DFT results

Formula  Symmetry  Theory  Result
Mn2ScInO6  R3  r²SCAN+U  number of electrons in occupied 3d states per Mn atom 4.9; normalized first moment of the occupied Mn 3d projected density of states about the VBM -3.96 eV; number of electrons in occupied 3d states per Sc atom 1.2; normalized first moment of the occupied Sc 3d projected density of states about the VBM -4.17 eV; number of electrons in occupied 5s states per In atom 0.5; normalized first moment of the occupied In 5s projected density of states about the VBM -6.34 eV
C11H11N5O7  Cc  r²SCAN+rVV10  mean atoms-in-molecules (AIM) charge on C 0.37 e; mean atoms-in-molecules (AIM) charge on H 0.16 e; mean atoms-in-molecules (AIM) charge on O -0.60 e; mean atoms-in-molecules (AIM) charge on N -0.33 e
Li4NiMn3(PO4)4  Pm  r²SCAN+U shifted to the HSE06 gap  absorption threshold for vertical transitions at α = 1 μm⁻¹ 4.35 eV; theoretical absorption threshold measured from the band-gap energy 0.17 eV; absorption threshold for vertical transitions at α = 10 μm⁻¹ 7.62 eV; α at 589 nm (direct transitions only) 0.00 per μm; ideal solar cell efficiency for a 0.5 μm thick absorber with direct absorption only 0.0 %
Am2Zr7O16  R-3  r2SCAN  in-plane (ab) electron effective mass 0.86 mₑ; electron effective mass along c 14 mₑ
MgCoNi2C  P4/mmm  r2SCAN  μ_0M_s 0.24 T; P(EF) 55 %
Mo2O2(PO4)(P2O7)  P21/c  HSE06  max abs(m) in Mo atomic spheres 0.41 Bohr magnetons
galaxite (manganese aluminate)  -  HSE06  theoretical energy band gap 4.59 eV
MgIn2Te2Se2  C2  r²SCAN+rVV10  average volume per atom 31.8 Å3/atom